First-principles data

Q: What does DFT-r2SCAN give for Pt₄Mg₃Si₂ (C2/m)?
A: The resistivity times mean free path along worst axis is 21.0 ×10⁻¹⁶ Ω m².